Calculated properties

Compound & Symmetry & System & Theory & Remark & Result \\
\hline
wurtzite Zn0.67Mg0.33O with uncompensated vacancies on 2.08% of the O sites & - & stress-free, one quasi-random Zn32Mg16O47 cell, lowest unconstrained path found for polarization reversal in 48 formula units & r2SCAN+rVV10 & - & V$_{TS}$ per cation 22.35 Å^3; axial ratio c/a of the saddle-point configuration 1.324; calculated band gap E$_{g}$ (at the transition state) 1.7 eV \\
the gas-phase dissociative electron attachment e⁻ + SiH(NH2)3 → SiH(NH2)2⁻ + NH2 & - & - & B2GP-PLYP-D3(BJ)//ωB97X-D3(BJ) & not checked against measurements & reaction threshold energy from thermochemistry at 0 K 3.98 eV \\
HfZrO$_{4}$ & P2$_{1}$ & N on the O site, ordered alloy structure, 2a position with a local environment of 2 Zr, 1 Hf and 1 O, site–neighbour distances averaging 2.21 Å & G0W0 from r2SCAN + r2SCAN relaxation energies & the host's gap may be too narrow; not converged with the cell's size; not checked against measurements & transition level ε(3+/4+) measured from the VBM 0.64 eV; transition level ε(1-/0) measured from the VBM 2.22 eV \\
SiBr$_{3}$Cl(ads) → SiBr$_{2}$Cl(ads) + Br(ads) on Si-terminated Mo$_{3}$Si(110) & - & - & rev-vdW-DF2 & this method missed its lab check; DFT didn't follow the whole path & energy barrier for the surface reaction from the adsorbed initial state 0.09 eV; E$_{a}$,app (from the gas-phase reactant) -0.55 eV \\
gas-phase ion-pair formation e⁻ + CF3CF2CHF2 → n-C3F7⁺ + H⁻ + e⁻ & - & parent molecule: 1,1,1,2,2,3,3-heptafluoropropane & B2GP-PLYP-D3(BJ)//ωB97X-D3(BJ) & not checked against measurements & reaction threshold energy from thermochemistry at 0 K 12.93 eV \\
Al(CH$_{3}$CH(CH$_{2}$)CH$_{3}$)2Cl on Al-terminated Al$_{3}$Ta(110) & - & - & detailed balance with unit sticking on optB88-vdW//rev-vdW-DF2 & the same calculation in rev-vdW-DF2 missed its lab check on binding energies; a pose with a barely broken bond is lower; some starts fell apart, so it may be short-lived & base-10 logarithm of the desorption rate constant in s⁻¹ at 200 °C 0.3; base-10 logarithm of the desorption rate constant in s⁻¹ at 300 °C 3.5; base-10 logarithm of the desorption rate constant in s⁻¹ at 400 °C 5.7 \\
gas-phase ion-pair formation e⁻ + GeCl2(thf) → GeCl2⁻ + THF⁺ + e⁻ & - & thf: tetrahydrofuran & B2GP-PLYP-D3(BJ)//ωB97X-D3(BJ) & not checked against measurements & reaction threshold energy from thermochemistry at 0 K 8.77 eV \\
isolated neutral Pd–Te atom pair & - & lowest state found, repulsive part of V(R), classical collision of moving Pd with stationary Te, lab-frame projectile energy & scalar-relativistic r2SCAN & not checked against measurements & nuclear stopping cross-section ε$_{n}$ at an incident energy of 183 eV 484 eV Å²; nuclear stopping cross-section ε$_{n}$ at an incident energy of 550 eV 960 eV Å²; nuclear stopping cross-section ε$_{n}$ at an incident energy of 1834 eV 1800 eV Å²; nuclear stopping cross-section ε$_{n}$ at an incident energy of 5502 eV 2950 eV Å² \\
*MoO$_{2}$Br$_{2}$ + *Al → *MoO$_{2}$Br + *AlBr on Mo(110) & - & - & harmonic transition-state theory on r2SCAN+rVV10//rev-vdW-DF2 & the same calculation in rev-vdW-DF2 missed its lab check on barriers; close to its periodic image, so may depend on the cell's size & log10 of the forward rate constant in s⁻¹ at 200 °C, per site at unit coverages 1.7; log10 of the forward rate constant in s⁻¹ at 300 °C, per site at unit coverages 3.6; log10 of the forward rate constant in s⁻¹ at 400 °C, per site at unit coverages 5.0; log10 of the reverse rate constant in s⁻¹ at 300 °C, per site at unit coverages 5.8 \\
isolated neutral Kr–Ir atom pair & - & lowest-energy state found, with respect to the isolated atoms & scalar-relativistic MP2 & not checked against measurements & potential energy of interaction with the atoms 0.5 Å apart 3257.8 eV; potential energy of interaction with the atoms 0.6 Å apart 1714.5 eV; potential energy of interaction with the atoms 0.7 Å apart 979.1 eV; potential energy of interaction with the atoms 0.8 Å apart 590.9 eV; potential energy of interaction with the atoms 0.9 Å apart 364.6 eV; potential energy of interaction with the atoms 1 Å apart 227.4 eV \\
cleavage of hydrogen from surface-bound C$_{2}$H$_{4}$, with CH$_{2}$CH and H both staying adsorbed, on tetragonal MoSi$_{2}$(112) terminated by silicon & - & - & rev-vdW-DF2 & this method missed its lab check; the surface itself rearranges & energy barrier for the surface reaction from the adsorbed initial state 1.19 eV; E$_{a}$,app (from the gas-phase reactant) -0.12 eV \\
AlF* on Al/Co-terminated CoAl(110) & - & - & optB88-vdW//rev-vdW-DF2 & the same calculation in rev-vdW-DF2 missed its lab check on binding energies & adsorption Gibbs free energy ΔG$_{ads}$(T, p) at T = 200 °C and p = 10 Pa, harmonic approximation -1.58 eV; adsorption Gibbs free energy ΔG$_{ads}$(T, p) at T = 300 °C and p = 10 Pa, harmonic approximation -1.35 eV; adsorption Gibbs free energy ΔG$_{ads}$(T, p) at T = 400 °C and p = 10 Pa, harmonic approximation -1.12 eV \\
hydroxylated α-Al$_{2}$O$_{3}$(0001) slab carrying 15.3 bridging OH groups per square nanometer of surface & - & adsorbed product of the step O-H* + Ta(NMe2)5 → O-Ta(NMe2)4* + HNMe2, adsorption density 0.73 nm⁻² & r2SCAN on r2SCAN+rVV10 geometries & the product may have lower forms & vacuum level with the adsorbate relative to that of the adsorbate-free surface 0.15 eV \\
(Be, Ta) co-doped rutile TiO$_{2}$ with 1 Be and 2 Ta on Ti sites in 8 formula units & - & most stable of the configurations tested, unstressed, monoclinic Cm, axes as in ideal rutile with a ≤ b & LDA & the same calculation in PBEsol on the r2SCAN+rVV10 structure missed its lab check; the rutile cell is partly reconstructed & ion-clamped dielectric constant in the a direction 6.03; ε$_{∞}$ (E ∥ b) 6.28; high-frequency dielectric constant along c 6.83 \\
NbAs & I4$_{1}$md & unsupported 0.59-nm-thick nanosheet with (001) faces, made, 4 atomic layers thick, inequivalent surfaces, Nb-terminated top covered by an ordered hydrogen overlayer at 8.3 atoms nm⁻² & r²SCAN & magnetic here, unlike the bulk, perhaps spuriously & H height above the topmost atom of the film 1.14 Å; minimum distance between adsorbed H and its nearest Nb neighbor 2.08 Å \\
amorphous SiO$_{2}$ film surface with an areal OH density of 4.1/nm² & - & reaction C5H9O2* + H2O → tBuCOOH + OH* at a full inhibitor layer of pivalic acid (bound by tBuCOOH + OH* → C5H9O2* + H2O; 2.8 per nm²), simulation cell cross-section 1.45 nm² & r2SCAN+rVV10 & this method missed its lab check on layers' densities and losses; a higher saddle may lie on the way; one patch of a glass that a learned potential made; the slab has a lower form & surface reaction barrier starting from the adsorbed state 0.78 eV; apparent activation energy relative to the separated reactants 0.28 eV \\
Nb_W with adjacent adsorbed H in monolayer 2H-WS$_{2}$ without substrate & - & - & dielectric-dependent range-separated hybrid r2SCAN & the same atoms are lower as another defect; such values missed their lab check & transition level ε(1-/0) measured from the VBM 2.60 eV; transition level ε(1-/0) measured down from the CBM 0.33 eV; ε(0/-1) vs. vacuum -3.83 eV \\
gas-phase reaction Cu(nacnac)(PEt3) → Cu(nacnac) + PEt3 & - & nacnac: N,N'-dimethyl-2,4-pentanediiminato & a collision-limit estimate on PBE0-D3(BJ) & not checked against measurements & upper limit of log10 k∞ (k∞ in s⁻¹) at 200 °C 2.1; upper limit of log10 k∞ (k∞ in s⁻¹) at 300 °C 5.1; upper limit of log10 k∞ (k∞ in s⁻¹) at 400 °C 7.2 \\
Ge(100)-p(2×2) (clean, buckled dimers) & - & surface Ge atom (bonded to H and 3 Ge; 0.4 Å below the adsorbate-free surface's top heavy atom) beside reacted GeH4 (split into GeH3 (on Ge) and H (on Ge)), adsorption density 0.78 nm⁻² & HSE06 ΔSCF on r2SCAN+rVV10 geometries & its lab check passed, but had no case like this; a 3p hole stands in for the 3d one; other products may be lower & Ge 3d5/2 core-electron binding energy (CEBE) from the adsorbate-free substrate's vacuum level on a scale anchored to one measured line 33.45 eV; germanium 3d5/2 core-electron binding energy shift (ΔCEBE) from the same level in the substrate -0.37 eV \\
tetragonal (P42/nmc) ZrO2 with La on 12.5% of the cation sites and compensating vacancies on 3.12% of the O sites, with the dopants clustered on neighbouring sites & - & Zr$_{28}$La$_{4}$O$_{62}$ cell at its equilibrium lattice parameters & PBEsol & not checked against measurements; the tetragonal cell is distorted, and is tetragonal only on average; the atoms moved further after the cell was relaxed, which leaves some stress & smallest pseudocubic lattice constant 5.139 Å; length of the middle pseudocubic axis 5.150 Å; pseudocubic long-axis length 5.211 Å \\
Al & Fm$\bar{3}$m & cleavage along a (111) plane doped with Ca at Al sites, 3.63 Ca atoms/nm² (1 per 4 primitive surface cells), charge-neutral supercell, cleaved between atomic layers 2.30 Å apart & r²SCAN & - & decohesion energy without relaxation at a separation of 0.25 Å beyond the equilibrium interplanar spacing 0.131 J/m^2; decohesion energy without relaxation at a separation of 0.45 Å beyond the equilibrium interplanar spacing 0.345 J/m^2; decohesion energy without relaxation at a separation of 0.49 Å beyond the equilibrium interplanar spacing 0.391 J/m^2; decohesion energy without relaxation at a separation of 0.65 Å beyond the equilibrium interplanar spacing 0.573 J/m^2; decohesion energy without relaxation at a separation of 0.9 Å beyond the equilibrium interplanar spacing 0.827 J/m^2; decohesion energy without relaxation at a separation of 1.4 Å beyond the equilibrium interplanar spacing 1.197 J/m^2 \\
β-Ga$_{2}$O$_{3}$ & - & As on the O site, 1×10²⁰ cm⁻³ defects in charge state +1 on the threefold O site adjoining two tetrahedrally coordinated Ga, excluding scattering by free carriers & PBEsol (partly with r2SCAN force constants) + T-matrix and Boltzmann transport & the same calculation in r2SCAN missed its lab check on dopants that give free carriers & average phonon-defect relaxation rate 1/τ at 1.5 THz, mass mismatch only 0.37 ns⁻¹; average phonon-defect relaxation rate 1/τ at 2 THz, mass mismatch only 1.7 ns⁻¹; average phonon-defect relaxation rate 1/τ at 3 THz, mass mismatch only 27 ns⁻¹; average phonon-defect relaxation rate 1/τ at 4 THz, mass mismatch only 15 ns⁻¹; average phonon-defect relaxation rate 1/τ at 6 THz, mass mismatch only 24 ns⁻¹ \\
substitutional Ru on the Ta site in amorphous Ta$_{50}$C$_{25}$N$_{25}$ & - & averaged over sites & RPBE on r2SCAN geometries & not checked against measurements; a learned potential made the glass & E$_{f}$ of the substitutional defect relative to bulk Ru and bulk Ta 1.12 eV \\
aqueous conversion of [CdCl3(OH)(H2O)]²⁻ (trigonal bipyramidal, singlet) to [CdCl3(OH)]²⁻ (tetrahedral, singlet) & - & mass-balanced with liquid-phase water & ωB97M-V/SMD//B3LYP-D4 with 12 explicit outer waters and a learned potential's vibrations & not checked against measurements; unsure by about 10 kJ/mol & Gibbs energy change under standard-state conditions at 25 °C 6.0 kJ/mol \\
a-InGaZnO$_{4}$ obtained at a quenching rate of 270 K ps⁻¹ & - & O atom (bonded to 2 Ga and 1 Zn; 3.44 Å from the defect) at an O vacancy holding two H (charge 0; as two H on metals; the missing O was bonded to 2 In, 1 Ga and 1 Zn; nearest metals Ga at 1.8 Å, In at 2.2 Å, In at 2.3 Å, Zn at 2.3 Å and In at 3.6 Å) & r²SCAN & not checked against measurements; a learned potential made the glass; with the core hole its sign may differ & initial-state O 1s core-level binding energy shift relative to the O average in the defect-free film 0.24 eV; initial-state O 1s core-level shift (CLS) from the same atom's binding energy in the pristine structure -0.04 eV \\
GaN, layered hexagonal, buckling suppressed by constraint, Gd dopant on 8.33% of cation sites & - & 0 GPa, Ga$_{44}$Gd$_{4}$N$_{48}$ quasirandom supercell, single configuration & r2SCAN+rVV10 & - & cell volume per cation 23.22 Å^3; c/a ratio 1.405 \\
O2 on Se's site in free-standing monolayer PdSe2 (pentagonal) & - & - & r2SCAN+rVV10+SOC & such values missed their lab check & transition level ε(1-/0) measured from the VBM 1.78 eV; transition level ε(1-/0) measured down from the CBM -0.18 eV; ε(0/-1) vs. vacuum -3.82 eV \\
gas-phase ion-pair formation e⁻ + TeCl(SMe) → Te(SMe)⁺ + Cl⁻ + e⁻ & - & - & B2GP-PLYP-D3(BJ)//ωB97X-D3(BJ) & not checked against measurements; a ground state's spin is unsure & reaction threshold energy from thermochemistry at 0 K 7.16 eV \\
isolated neutral Na–Au atom pair & - & b = 0 trajectory on the lowest electronic state found, as a function of relative translational energy & scalar-relativistic MP2 & not checked against measurements & minimum internuclear distance at a collision energy of 1 eV 1.822 Å; minimum internuclear distance at a collision energy of 3 eV 1.718 Å; minimum internuclear distance at a collision energy of 10 eV 1.520 Å; minimum internuclear distance at a collision energy of 100 eV 1.016 Å; minimum internuclear distance at a collision energy of 300 eV 0.772 Å; minimum internuclear distance at a collision energy of 1000 eV 0.544 Å \\
a-C:H with a hydrogen content of 36 at.% (simulation cell C$_{96}$H$_{54}$) & - & one Ar atom, most stable location in one simulation box, center-to-nearest-atom distance in undisturbed glass: 2.35 Å, shortest contact: Ar···H 2.44 Å & rev-vdW-DF2 on r2SCAN+rVV10 geometries & not checked against measurements; the glass is a bond-switching model & insertion energy (from the gas phase, negative when bound) 0.34 eV \\
CH2CCHCCH adsorbed on Ni/Si-terminated NiSi(111) & - & - & r2SCAN+rVV10//rev-vdW-DF2 & the same calculation in rev-vdW-DF2 missed its lab check & adsorption energy E$_{ads}$ (negative = bound) -4.87 eV; formation energy relative to CH$_{4}$(g) and H$_{2}$(g) 5.47 eV \\
the product complex of the gas-phase ligand exchange Ir(C2H4)2Cp + Al(CH3)3 → Ir(C2H4)2(CH3) + Al(CH3)2Cp & - & singlet & PW6B95-D3(BJ)//ωB97X-D3(BJ) & not checked against measurements & relative enthalpy ΔH at 298 K (isolated reactants taken as zero) 18.0 kJ/mol \\